First-principles data

formula	symmetry	functional	remark	result
AuCa35N12Te18	P1, No. 1	r2SCAN+rVV10	-	bulk modulus 51 GPa
ordered CuIn0.5Al0.5Te1.875Se0.125	P1, No. 1	HSEsol	-	calculated band gap 1.51 eV
manganese hafnium selenide Mn2HfSe6	P-3m1, No. 164	r2SCAN+U	the magnetic order is undecided	net moment 0.67 μB per atom
stannite CuZn2GaSe4	I-42m	r2SCAN+rVV10	-	bulk modulus 70 GPa
HfAg	P4/nmm	RPA on RPBE's orbitals, for r2SCAN's lowest face	-	surface energy by the RPA 1.50 J/m²
AuCd-type IrMo	-	r²SCAN	-	net moment 0.00 μB per atom
AlCuGeSe4	I-4, No. 82	DD-r2SCANH with spin-orbit coupling	-	excess of the least direct gap over the band gap by DD-r2SCANH 0.06 eV
LiCuGa intermetallic	P6_3/mmc, No. 194	HSE	-	calculated band gap 0.00 eV